Calculated properties

gaseous RhH2F, name: fluorodihydridorhodium
functional: ωB97M-V//ωB97X-D3(BJ)
remark: a species has a lower, rearranged form
anion relaxation energy (E_relaxed − E_neutral geometry): -1.12 eV

amorphous In-Ga-Zn oxide (In:Ga:Zn = 4:1:1), In atom (neighbours O at 2.10, 2.14, 2.18, 2.21 and 2.23 Å; H at 2.05 Å; nearest metal In at 3.21 Å; 2.05 Å from the defect) at an O vacancy holding two H (charge +2; as one H on metal and a hydroxyl; the missing O was bonded to 3 In and 1 Ga; nearest metals In at 2.2 Å, In at 2.2 Å, In at 2.3 Å, Ga at 2.4 Å and In at 3.1 Å)
functional: LAK ΔSCF on r2SCAN geometries
remark: not checked against measurements; a learned potential made the glass; without the cell's charged background, about 0.2 eV higher per unit of positive charge
In 3d BE shift vs. mean In BE of the defect-free film: -0.02 eV

alpha-quartz SiO2 (P3221), B on Si's site, net spin 2 μB at charge +1 and 1 μB at charge 0, in a metastable form at charge +1
functional: r2SCAN
remark: the same atoms are lower as another defect; one charge would lose its carrier to a band; one vibration describes it poorly; such values missed their lab check
ħΩ (charge +1, +1/0 configuration coordinate): 59 meV
Huang–Rhys S of the final charge state 0 after a vertical transition at the geometry of charge state +1: 12
ħΩ (charge 0, +1/0 configuration coordinate): 24 meV
FWHM at 0 K of the luminescence from electron capture by a centre of charge +1: 0.49 eV

sinoite (Si2N2O), antisite oxygen on the nitrogen sublattice complexed with fluorine substituting for oxygen, energetically preferred configuration in each charge state
functional: r2SCAN
remark: the pair may not be bound; its two charges lie on unlike sites or axes; not checked against measurements
transition level ε(0/+2) measured from the VBM: 1.89 eV
pressure coefficient of the (+2/0) transition level relative to the valence band maximum: 11 meV/GPa
d(E_C − E_T)/dp, +2/0 level: 55 meV/GPa

5L-WSe2 (AbA BcB CaC AbA BcB), anion positions in capital letters, lowest atomic plane first
functional: rev-vdW-DF2 with spin-orbit coupling
remark: not checked against measurements
E_C − E_vac,top at 0.56 of the Γ→K path: -4.248 eV
contribution of layer 1 from the bottom to the conduction band minimum: 28 %
contribution of layer 2 from the bottom to the conduction band minimum: 39 %
contribution of layer 3 from the bottom to the conduction band minimum: 24 %
contribution of layer 4 from the bottom to the conduction band minimum: 8 %
contribution of layer 5 from the bottom to the conduction band minimum: 2 %

orthorhombic HfZrO4 (Cmmm), tantalum interstitial
functional: r2SCAN with HSE06 band edges
remark: a lower state may be missing; the carriers may be the host's own; a charge may not be stable; a further charge may be stable
lowest stable net charge: -3 e

cubic SiC (F-43m), struck C lattice atom, 4-fold coordinated by Si, 184 atoms in the cell, 0 K, knock-on direction ≈3° from [-1-1-1] and 3° from an outward bond vector, Si atom 1.9 Å ahead and 0.1 Å off that line, one run with recoil energy 46.9 eV
functional: r2SCAN molecular dynamics
distance between the recoiling atom and its original site 2.46 fs into the recoil: 0.65 Å
distance between the recoiling atom and its original site 3.31 fs into the recoil: 0.83 Å
distance between the recoiling atom and its original site 4.78 fs into the recoil: 0.98 Å
distance between the recoiling atom and its original site 7.37 fs into the recoil: 0.81 Å
distance between the recoiling atom and its original site 11.27 fs into the recoil: 0.39 Å
distance between the recoiling atom and its original site 15.88 fs into the recoil: 0.54 Å

a-In-Zn-O (cation ratio In:Zn = 1:1), O atom (bonded to 3 In and 1 Zn; 3.88 Å from the defect) at interstitial H (charge +1; as a hydroxyl; nearest metals Zn at 2.3 Å, Zn at 2.5 Å, In at 2.6 Å, Zn at 2.9 Å and In at 2.9 Å)
functional: r2SCAN
remark: such values missed their lab check; a learned potential made the glass
nuclear quadrupole coupling constant C_Q of ¹⁷O: -2.47 MHz
EFG asymmetry parameter η: 0.13

gaseous Fe(triaz)2, triaz: 1,3-diisopropyltriazenido
functional: ωB97M-V//PBE0-D3(BJ)
E(S=1) − E(S=2): 27.8 kJ/mol

cubic Cu (Fm-3m), substitutional Al-Al pair on Cu sites, supercell size: 108 sites
functional: RPBE on rescaled r2SCAN geometries
remark: the same calculation in r2SCAN missed its lab check on indium's pairs in Cu and Ag; may not be converged with the k-mesh
E_bind for the most energetically favourable geometry found (positive if bound): 0.013 eV

w-GaN:In with In at 33.3% of cation sites, biaxially strained (+2%) (0001) film, single Ga32In16N48 SQS, coherent polarization reversal through the layered hexagonal phase
functional: r2SCAN+rVV10
mean distance moved by the anions relative to the cations: 1.231 Å
path-averaged effective charge of an anion: -3.04 e

Σ37 (750)[001] symmetric tilt grain boundary in bcc Nb
functional: r2SCAN
remark: not checked against measurements
separation work: 3.84 J m-2